Simulation summary

At the r²SCAN level, an O atom (bonded to 3 Ga; 3.34 Å from the defect) at an O vacancy (charge 0; the missing O was bonded to 3 Ga; nearest metals Ga at 1.3 Å, Ga at 1.7 Å, Ga at 2.4 Å, Ga at 3.3 Å and Ga at 3.7 Å) in non-crystalline Ga2O3 (remark: not checked against measurements; a learned potential made the glass; with the core hole its sign may differ) shows an initial-state O 1s core-level shift (CLS) from the mean O binding energy in the defect-free film of -0.27 eV and an initial-state O 1s core-level binding energy shift relative to the same atom in the defect-free structure of -0.08 eV.
At the r²SCAN level, an O atom (neighbours Ga at 1.80 Å (which has 4 O), Zn at 1.89 Å (4 O), Zn at 1.93 Å (4 O); 3.23 Å from the defect) at interstitial H (charge -1; as H on metal; nearest metals Ga at 1.6 Å, Ga at 2.1 Å, Ga at 2.9 Å, Zn at 3.1 Å and Zn at 3.2 Å) in a-GaZnO (Ga:Zn = 2:1) (remark: such values missed their lab check; a learned potential made the glass; usually not the lowest form at this charge; includes a lasting rearrangement of the glass) shows an electric quadrupole coupling constant C_Q of the O-17 nucleus of 5.22 MHz and a quadrupole asymmetry parameter η of 0.38.
According to optB88-vdW//rev-vdW-DF2, the reaction NbF5* + SiH3* → NbF4* + SiH3F* on Si-terminated NbSi2(10-12) (remark: the same calculation in rev-vdW-DF2 missed its lab check; the saddle is only one stage's, and another may be higher; a lower path, on which other bonds change too, may exist; DFT didn't follow the whole path) has an energy barrier measured from the isolated adsorbed reactants of 0.84 eV.
At the LC-ωPBE-D3(BJ)/SMD//B3LYP-D4 level, the aqueous reaction NH2OH + SiF2(OH)(OSiH3) → SiF2(OH)(ONH2) + SiH3(OH) (undissociated molecules at 1 mol/L in pure water, no explicit solvent) (remark: checked against only a few measurements) shows a ΔG at 25 °C of 24.6 kJ mol⁻¹.